manganese vanadium fluoride MnVF₆ (R-3); HSE06 hybrid DFT (remark: doubtful: it relaxed to a cell whose proportions differ from the given one's by over 8%); E_f: -3.08 eV/atom
hafnium nitride Hf₂N (I4₁/amd); MS2 (remark: doubtful: it includes the strain energy of another functional's geometry); E_f: -1.29 eV/atom
Cs₂AgTlCl₄F₂ (I4/mmm); DFT-LDA (remark: doubtful: it includes the strain energy of another functional's geometry); E_f: -1.67 eV/atom
Ca₂Al₂S₂Se₃ (P-3m1); r2SCAN meta-GGA (remark: doubtful: it includes the strain energy of another functional's geometry); E_f: -1.65 eV/atom
In₂Al₅As₄Sb₃ (R3m); optB86b-vdW (remark: doubtful: it includes the strain energy of another functional's geometry); E_f: -0.24 eV/atom
TaSiAs (P4/nmm); r2SCAN+SOC; E_f: -0.55 eV/atom
AgGaP₂Se₂S₄ (P1); r2SCAN+D3(BJ); E_f: -0.40 eV/atom
intermetallic W₃In (Pm-3n); MACE-MPA-0 (machine-learned potential); E_f: 0.41 eV/atom
francium silver sulfide FrAgS (Cmcm); DFT (PBEsol); E_f: -0.65 eV/atom
barium ruthenium aluminum oxide Ba₂RuAlO₆ (Fm-3m); DFT-LDA (remark: not the ground state; doubtful: it includes the strain energy of another functional's geometry); E_f: -2.77 eV/atom
chalcopyrite CuGaSe₂; PET-OMAD-S (machine-learned potential); E_f: -0.45 eV/atom [lab value: formation enthalpy = -316.6 kJ/mol]
Ta2GaC (R-3m); GAM; E_f: -0.24 eV/atom
intermetallic W₂CuNi (P4/mmm); TM; E_f: 0.26 eV/atom
ZrSi3C4 (R3m); DFT (PBEsol); E_f: -0.08 eV/atom
Cs2TaNbO6 (Imm2); DFT (PBEsol) (remark: doubtful: it relaxed to a cell whose proportions differ from the given one's by over 8%); E_f: -2.48 eV/atom
intermetallic SrCuPb (I4₁md); MS0; E_f: -0.35 eV/atom
Sc2TiAlC (P4/mmm); MS1; E_f: -0.58 eV/atom
ZnAu2Al (P4/mmm); r2SCAN meta-GGA; E_f: -0.26 eV/atom
La₄Ga₄O₄Se₃S₅ (Pm); DFT (PBEsol); E_f: -1.90 eV/atom
lanthanum gold silicide LaAuSi (P6₃/mmc); HSE06 hybrid DFT (remark: doubtful: it includes the strain energy of another functional's geometry); E_f: -0.92 eV/atom
BaSr₂CaSeS₃ (Pm); AM05; E_f: -2.02 eV/atom
cesium lanthanum telluride CsLaTe₂ (R-3m); SCAN (remark: doubtful: it includes the strain energy of another functional's geometry); E_f: -1.69 eV/atom
nickel cobalt sulfide NiCoS₂ (P-4m2); SCAN+rVV10; E_f: -0.42 eV/atom
intermetallic Nb₂Ta₄Mo₃ (P-3m1); HSE06 hybrid DFT (remark: doubtful: it includes the strain energy of another functional's geometry); E_f: -0.09 eV/atom